DFT results

H2O2(ad) → 2 OH(ad) on Mo(110) ((CH3)3CN precoverage: 2.9 nm⁻²), supercell area of 1.75 nm² | RPBE//rev-vdW-DF2 (remark: no saddle, as the path falls straight to the products; a reactant or product has no intact minimum) | energy of the proposed path's top above the separately adsorbed products 4.92 eV | energy of the proposed path's top relative to the gas-phase reactant 0.12 eV
*O3 → *O2 + *O on PF3*-precovered Ir(111), 2.9 PF3* nm⁻², supercell area of 1.03 nm² | optB88-vdW//rev-vdW-DF2 (remark: the same calculation in rev-vdW-DF2 missed its lab check on clean surfaces' barriers; no saddle, as the path falls straight to the products; the top lies below the separated reactants or products) | energy of the proposed path's top above the separately adsorbed products 2.07 eV | energy of the proposed path's top relative to the gas-phase reactant -2.80 eV
Si2H6* → SiH3SiH2* + H* step on a NiSi(111) slab with Ni/Si termination and 1.3 iPr-amd per nm² already adsorbed, 1.54 nm² cell, iPr-amd: N,N'-diisopropylacetamidinate | rev-vdW-DF2 (remark: this method missed its lab check on clean surfaces' barriers; the layer rearranges into a higher form than its reference, and a lower one may exist; the barrier may be far too high, as the top wasn't joined to the reactant; no saddle, as the path falls straight to the products) | energy of the proposed path's top above the separately adsorbed products 1.57 eV
elementary step HI* + F* ⟶ HF* + I* on F-precovered Ru(0001) at 11.8 F per nm², supercell area of 1.02 nm² | optB88-vdW//rev-vdW-DF2 (remark: the same calculation in rev-vdW-DF2 missed its lab check on clean surfaces' barriers; an adsorbed state may be short-lived; the barrier may be far too high, as the top wasn't joined to the reactant; a lower path, on which other bonds change too, may exist; no saddle, as the path falls straight to the products) | energy of the proposed path's top above the separately adsorbed products 2.26 eV
reaction Si3H8* → SiH3SiH2* + SiH3* on Co/Si-terminated CoSi(100) precovered with 8.5 Cl per nm², supercell area of 1.17 nm² | rev-vdW-DF2 (remark: this method missed its lab check on clean surfaces' barriers; the surface itself rearranges; the layer rearranges into a higher form than its reference, and a lower one may exist; no saddle, and the path may rise further) | energy of the proposed path's top above the separately adsorbed products 1.96 eV
decomposition of surface-bound O2 to 2 surface-bound oxygen atoms on Rh(111) already carrying 6.0 P per nm², supercell area of 1.01 nm² | rev-vdW-DF2 (remark: this method missed its lab check on clean surfaces' barriers; no saddle, as the path falls straight to the products; a reactant or product has no intact minimum) | energy of the proposed path's top above the separately adsorbed products 3.70 eV | energy of the proposed path's top relative to the gas-phase reactant -1.17 eV
reaction Si2H6* → 2 SiH3* on Si-terminated TaSi2(10-12) precovered with 6.5 I per nm², supercell area of 1.53 nm² | rev-vdW-DF2 (remark: this method missed its lab check on clean surfaces' barriers; the surface itself rearranges; the layer rearranges into a higher form than its reference, and a lower one may exist; an adsorbed state may be short-lived; the search may have missed a lower arrangement of the layer; no saddle, and the path may rise further) | energy of the proposed path's top above the separately adsorbed products 0.33 eV